DFT-HSE06 predicts that a (100)-oriented surface of PbCs2Br4 [#12] (12.5 Å film) has a surface energy of 0.11 J/m2.
EAM (force field) predicts that a (010)-oriented surface of Au3Pd4 [#71] (3.9 Å film) has a surface energy of 1.40 J/m2.
DFT-PBEsol gives a (11-20)-oriented surface of AuSrAs [#187] (8.9 Å film) a surface energy of 0.86 J/m2.
r²SCAN+SOC gives a (11-20)-oriented surface of Zn4Au3Rh2 [#164] (8.6 Å film) (remark: doubtful: it includes the strain energy of another functional's geometry) a surface energy of 1.38 J/m2.
r²SCAN+SOC gives a (100)-oriented surface of CuPt2 [#63] (7.5 Å film) (remark: doubtful: it includes the strain energy of another functional's geometry) a surface energy of 1.98 J/m2.
DFT-HSE06 predicts that a (10-10)-oriented surface of Ni3CoNb2 [#194] (4.1 Å film) (remark: doubtful: it includes the strain energy of another functional's geometry) has a surface energy of 2.19 J/m2.
DFT (LDA) predicts that a (010)-oriented surface of ordered In0.6Ga0.4P0.4As0.6 [#8] (8.2 Å film) (remark: doubtful: it includes the strain energy of another functional's geometry) has a surface energy of 0.75 J/m2.
DFT (LDA) predicts that a (001)-oriented surface of α-HgNa (7.7 Å film) (remark: doubtful: it includes the strain energy of another functional's geometry) has a surface energy of 0.40 J/m2.
CHGNet 0.3.0 (machine-learned potential) gives the (100) surface of Co2B [I4/mcm] (7.4 Å film) a surface energy of 2.14 J/m2.
DFT-PBEsol gives a (311)-oriented surface of L12 FeNi3 [#221] (4.2 Å film) a surface energy of 2.78 J/m2.
r²SCAN+SOC predicts that a (010)-oriented surface of PtNbSi [#62] (9.5 Å film) (remark: doubtful: it includes the strain energy of another functional's geometry) has a surface energy of 2.44 J/m2.
DFT-PBEsol predicts that the (11-20) surface of Mn4AlC2As [P-6m2] (4.4 Å film) has a surface energy of 2.18 J/m2.